1. MgMnO6Te (P312): r2SCAN+U density 5.18 g/cm³, energy above competing phases -17 meV/atom
2. GaTi2Nb3O13 (gallium titanium niobium oxide) (P2/m): DFT (r2SCAN) density 4.44 g/cm³, energy above competing phases 32 meV/atom, cohesive energy 6.49 eV/atom
3. Mn2SnO6 (manganese tin oxide) (Pnma): r2SCAN+U density 5.38 g/cm³, energy above competing phases 78 meV/atom
4. Y2CoGe4 (yttrium cobalt germanide) (Amm2): DFT (r2SCAN) density 6.53 g/cm³, energy above competing phases 12 meV/atom, cohesive energy 4.72 eV/atom, states at Fermi level 0.44 per eV per atom
5. Ba7Nb4O24RbSc4 (P-4m2): DFT (r2SCAN) density 5.88 g/cm³, energy above competing phases 24 meV/atom, cohesive energy 6.42 eV/atom, states at Fermi level 0.29 per eV per atom
6. Ta2PdTe4 (tantalum palladium telluride) (P-3m1): r2SCAN+rVV10 density 9.54 g/cm³, energy above competing phases 148 meV/atom, cohesive energy 4.74 eV/atom, states at Fermi level 0.57 per eV per atom
7. WB (tungsten boride) (Pnma): DFT (r2SCAN) density 15.58 g/cm³, energy above competing phases 33 meV/atom, cohesive energy 7.42 eV/atom, states at Fermi level 0.41 per eV per atom [experimental value: WB (tetragonal, I41/amd): density = 16 g/cm³ (X-ray density), cohesive energy = 7.73 eV per atom (atomization energy from thermochemical data at 298 K)]
8. Ni-Pt compound Ni2Pt (C2/m): DFT (r2SCAN) density 13.84 g/cm³, cohesive energy 5.08 eV/atom, states at Fermi level 0.724 per eV per atom
9. BaMo3Te3 (P63/m): r2SCAN+rVV10 density 7.39 g/cm³, energy above competing phases 52 meV/atom, cohesive energy 4.69 eV/atom, states at Fermi level 0.42 per eV per atom
10. TlCl2 (thallium chloride) (I4_1/a): r2SCAN+rVV10 density 4.99 g/cm³, energy above competing phases 9 meV/atom, cohesive energy 2.68 eV/atom [experimental value: density = 4.64 g/cm³ (scheelite type)]
11. LiTiTa2N4 (Pnnm), no spin: DFT (r2SCAN) density 9.98 g/cm³, cohesive energy 6.61 eV/atom, states at Fermi level 0.329 per eV per atom
12. LaNb3O9 (P-3c1): DFT (r2SCAN) density 5.16 g/cm³, energy above competing phases 52 meV/atom, cohesive energy 6.84 eV/atom
13. CI2Y2 (P-3m1): r2SCAN+rVV10 density 5.46 g/cm³, energy above competing phases -7 meV/atom, cohesive energy 5.07 eV/atom
14. CuGa2LiO12Sr2Te2 (P-1): r2SCAN+U density 5.27 g/cm³
15. Ti2TaZnC2 (titanium tantalum zinc carbide) (P6_3/mmc): DFT (r2SCAN) density 7.90 g/cm³, energy above competing phases 31 meV/atom, cohesive energy 6.40 eV/atom, states at Fermi level 0.44 per eV per atom
16. Sc-Zr-Ru compound ScZrRu2 (Fm-3m): DFT (r2SCAN) density 8.39 g/cm³, energy above competing phases -10 meV/atom, cohesive energy 6.28 eV/atom, states at Fermi level 0.39 per eV per atom
17. CsAgSiTe3 (Cmcm): r2SCAN+rVV10 density 4.77 g/cm³, cohesive energy 3.16 eV/atom
18. Ge3Hf8O32Si5 (P-4): DFT (r2SCAN) density 7.99 g/cm³, energy above competing phases 49 meV/atom, cohesive energy 6.85 eV/atom
19. Pb2ZrO6 (lead zirconium oxide) (Pbcn): DFT (r2SCAN) density 8.34 g/cm³, cohesive energy 4.98 eV/atom
20. titanite-type CaSi2O5 (C2/c): DFT (r2SCAN) density 3.64 g/cm³, energy above competing phases 61 meV/atom, cohesive energy 6.32 eV/atom
21. NiWO4 (I41md): r2SCAN+U density 7.83 g/cm³, energy above competing phases 64 meV/atom
22. CaO10Si2Sr5 (P4/mcc): hybrid DFT (HSE06) density 4.59 g/cm³
23. Bi2Cr12CsNb16Si6V9 (P-6m2): DFT (r2SCAN) density 7.31 g/cm³, energy above competing phases 127 meV/atom, cohesive energy 4.97 eV/atom, states at Fermi level 0.74 per eV per atom
24. UZrN2 (R-3m): DFT-PBEsol density 11.63 g/cm³, energy above competing phases 1 meV/atom, states at Fermi level 0.98 per eV per atom
25. BeHfTe (P63/mmc): r2SCAN+rVV10 density 8.34 g/cm³, cohesive energy 4.85 eV/atom, states at Fermi level 0.353 per eV per atom
26. Pd7Al12 (P3m1): DFT (r2SCAN) density 5.68 g/cm³, energy above competing phases 45 meV/atom, cohesive energy 4.48 eV/atom, states at Fermi level 0.27 per eV per atom
27. K2Zn21Se22 (potassium zinc selenide) (P1): r2SCAN+rVV10 density 5.15 g/cm³, energy above competing phases 24 meV/atom, cohesive energy 3.00 eV/atom
28. MoSn16Ge15Si31As (P1): DFT (r2SCAN) density 4.32 g/cm³, energy above competing phases 170 meV/atom, cohesive energy 3.97 eV/atom
29. Zr4Co7Si6 (zirconium cobalt silicide) (Im-3m): DFT (r2SCAN) density 6.89 g/cm³, energy above competing phases 22 meV/atom, cohesive energy 5.64 eV/atom, states at Fermi level 0.35 per eV per atom
30. C2NTi3 (P-3m1): DFT (r2SCAN) density 5.04 g/cm³, energy above competing phases 27 meV/atom, states at Fermi level 0.25 per eV per atom
31. BeS (beryllium sulfide) (Pc): DFT (r2SCAN) density 2.23 g/cm³, cohesive energy 4.52 eV/atom [experimental value: BeS (F-43m): cohesive energy = 199.7 kcal/mol; BeS (ZnS type, F-43m): density = 2.36 g/cm³]
32. CsNb5O13 (C2/m): DFT (r2SCAN) density 4.50 g/cm³, energy above competing phases 49 meV/atom, cohesive energy 6.49 eV/atom